When AlBiS (space group Cmc2₁, orthorhombic) is calculated with GGA-PBEsol, the mean atomic volume is 27 A^3/atom.
We ran GGA-PBEsol on Ge₂ZrSnO₆ (space group Pm, monoclinic) and found that its mean atomic volume is 14 A^3/atom.
When AlBi3Mo4N12 (space group C2) is calculated with GGA-PBEsol, the mean atomic volume is 14 A^3/atom.
When Cu₃SbTe₄ (space group P4̄3m, cubic) is calculated with LDA, the mean atomic volume is 27 A^3/atom.
When Li₂BaCrO₄ (space group I4̄2m, tetragonal) (ferromagnetic alignment) is calculated with LDA, the mean atomic volume is 12 A^3/atom.
When HfTi₂Te₆ (space group P3̄1m, trigonal) is calculated with r2SCAN+D3(BJ), the mean atomic volume is 28 A^3/atom.
We ran r²SCAN on Ba₂CuO₂ClBr (space group I4mm, tetragonal) and found that its mean atomic volume is 21 A^3/atom.
When TiNb3W3Al (space group R3) (+0.75% uniaxial strain along [11-20]) is calculated with MACE-MPA-0 (machine-learned potential), the mean atomic volume is 17 A^3/atom.
When LaY4Cd5 (space group P4/mmm) is calculated with r²SCAN, the mean atomic volume is 27 A^3/atom.
When In₃Ag₂Co₂Sb₃ (space group P3m1, trigonal) is calculated with r²SCAN, the mean atomic volume is 21 A^3/atom.
We ran GGA-PBEsol on Co₉AgCu₂ (space group P1̄, triclinic) ((001) plane strained biaxially by -1.5%) and found that its mean atomic volume is 11 A^3/atom.
When gamma-MoC ((0001) plane strained biaxially by +0.75%) is calculated with mBEEF, the mean atomic volume is 10 A^3/atom.